Computed values

[r²SCAN] amorphous oxide with a metal composition of In:Ga:Zn = 3:1:1, O atom (bonded to 3 In; 3.45 Å from the defect) at an O vacancy holding two H (charge 0; as two H on metals; the missing O was bonded to 4 In; nearest metals In at 2.1 Å, In at 2.2 Å, In at 2.4 Å, In at 2.6 Å and In at 3.8 Å) (remark: such values missed their lab check; a learned potential made the glass; the structure isn't a minimum in HSE06): ¹⁷O quadrupolar coupling constant C_Q = 5.53 MHz, EFG asymmetry parameter η = 0.51
[HSE06 on r2SCAN geometries] amorphous In-Ga-O with In:Ga = 1:5, O atom (bonded to 3 Ga; 3.82 Å from the defect) at interstitial H (charge -1; as H on metal; nearest metals Ga at 1.9 Å, In at 1.9 Å, Ga at 3.0 Å, Ga at 3.2 Å and Ga at 3.5 Å) (remark: such values missed their lab check; a learned potential made the glass; usually not the lowest form at this charge): ¹⁷O quadrupolar coupling constant C_Q = 4.94 MHz
[LAK on r2SCAN geometries] amorphous In-Ga-Zn oxide (In:Ga:Zn = 2:1:2), O atom (bonded to 1 In and 2 Zn; 2.90 Å from the defect) at interstitial H (charge -1; as a hydroxyl; nearest metals In at 2.7 Å, Zn at 2.7 Å, Zn at 2.7 Å, Ga at 2.9 Å and Zn at 3.0 Å) (remark: such values missed their lab check; a learned potential made the glass; metals trap two of the electrons, and in HSE06 such forms are almost never as stable as charge +1; includes a lasting rearrangement of the glass): ¹⁷O quadrupolar coupling constant C_Q = 5.30 MHz
[r²SCAN] amorphous In-Zn-O with In:Zn = 1:1, O atom (bonded to 1 In and 2 Zn; 2.92 Å from the defect) at an O vacancy holding one H (charge +1; as H on metal; the missing O was bonded to 1 In and 2 Zn; nearest metals Zn at 1.8 Å, In at 2.1 Å, Zn at 2.4 Å, Zn at 3.4 Å and Zn at 3.5 Å) (remark: such values missed their lab check; a learned potential made the glass; the structure isn't a minimum in HSE06): ¹⁷O quadrupolar coupling constant C_Q = 4.66 MHz, EFG asymmetry parameter η = 0.56
[HSE06 on r2SCAN geometries] amorphous oxide with a metal composition of In:Ga:Zn = 1:4:1, O atom (bonded to 1 Ga and 3 Zn; to 1 Ga and 2 Zn without the defect; 3.11 Å from the defect) at an O vacancy (charge +2; the missing O was bonded to 1 In, 1 Ga and 1 Zn; nearest metals Ga at 2.0 Å, Zn at 2.3 Å, In at 2.8 Å, Ga at 3.1 Å and Zn at 3.1 Å) (remark: such values missed their lab check; a learned potential made the glass; includes a lasting rearrangement of the glass): ¹⁷O quadrupolar coupling constant C_Q = -2.61 MHz
[HSE06 on r2SCAN geometries] amorphous oxide with a metal composition of In:Ga:Zn = 2:3:1, O atom (bonded to 2 In and 1 Ga; 2.75 Å from the defect) at an O vacancy with one H 2.9 Å away (charge -1; as H on metal; the missing O was bonded to 2 In and 2 Ga; the metals nearest to the vacant site are Zn at 0.9 Å, In at 2.2 Å, In at 2.4 Å, Ga at 2.6 Å and Zn at 3.4 Å) (remark: such values missed their lab check; a learned potential made the glass; metals trap two of the electrons, and in HSE06 such forms are almost never as stable as charge +1): ¹⁷O quadrupolar coupling constant C_Q = 4.68 MHz
[r²SCAN] amorphous In-Ga-Zn oxide (In:Ga:Zn = 5:1:6), O atom (bonded to 4 Zn; 3.28 Å from the defect) at interstitial H (charge -1; as H on metal; nearest metals Zn at 1.7 Å, Zn at 1.8 Å, Zn at 2.9 Å, Zn at 2.9 Å and In at 3.1 Å) (remark: such values missed their lab check; a learned potential made the glass; usually not the lowest form at this charge): ¹⁷O quadrupolar coupling constant C_Q = -2.12 MHz, EFG asymmetry parameter η = 0.77
[LAK on r2SCAN geometries] amorphous In-Ga-O with In:Ga = 1:2, O atom (bonded to 2 In and 2 Ga at 1.89 to 2.34 Å), defect-free, melt-quenched sample 8 (remark: such values missed their lab check; a learned potential made the glass): ¹⁷O quadrupolar coupling constant C_Q = -2.92 MHz
[r²SCAN] amorphous In-Zn-O with In:Zn = 1:5, O atom (of a hydroxyl; neighbours Zn at 2.04 Å (which has 4 O), Zn at 2.05 Å (4 O), In at 2.14 Å (5 O); H at 0.979 Å; 0.98 Å from the defect) at interstitial H (charge +1; as a hydroxyl; nearest metals In at 2.5 Å, Zn at 2.5 Å, Zn at 2.6 Å, Zn at 2.8 Å and Zn at 2.8 Å) (remark: such values missed their lab check; a learned potential made the glass; includes a lasting rearrangement of the glass): ¹⁷O quadrupolar coupling constant C_Q = -5.23 MHz, EFG asymmetry parameter η = 0.62
[HSE06 on r2SCAN geometries] amorphous Ga-Zn-O with Ga:Zn = 1:2, O atom (bonded to 4 Zn; 3.56 Å from the defect) at interstitial H (charge -1; as a hydroxyl; nearest metals Zn at 2.4 Å, Zn at 2.4 Å, Ga at 2.5 Å, Zn at 2.9 Å and Zn at 3.1 Å) (remark: such values missed their lab check; a learned potential made the glass; metals trap two of the electrons, and in HSE06 such forms are almost never as stable as charge +1; includes a lasting rearrangement of the glass): ¹⁷O quadrupolar coupling constant C_Q = 2.53 MHz
[LAK on r2SCAN geometries] amorphous In-Zn-O with In:Zn = 2:1, O atom (bonded to 2 In and 1 Zn; 2.61 Å from the defect) at an O vacancy with one H 3.8 Å away (charge -1; as H on metal; the missing O was bonded to 3 In and 1 Zn; the metals nearest to the vacant site are Zn at 1.8 Å, In at 1.8 Å, In at 2.2 Å, Zn at 2.9 Å and In at 3.2 Å) (remark: such values missed their lab check; a learned potential made the glass; it may ionize in a larger cell; metals trap two of the electrons, and in HSE06 such forms are almost never as stable as charge +1): ¹⁷O quadrupolar coupling constant C_Q = 3.36 MHz
[LAK on r2SCAN geometries] amorphous Ga2O3, O atom (bonded to 3 Ga; 2.59 Å from the defect) (the higher in coupling of 2 such) at an O vacancy holding one H (charge -1; as H on metal; the missing O was bonded to 3 Ga; nearest metals Ga at 1.9 Å, Ga at 2.0 Å, Ga at 2.2 Å, Ga at 3.0 Å and Ga at 3.2 Å) (remark: such values missed their lab check; a learned potential made the glass; metals trap two of the electrons): ¹⁷O quadrupolar coupling constant C_Q = 5.20 MHz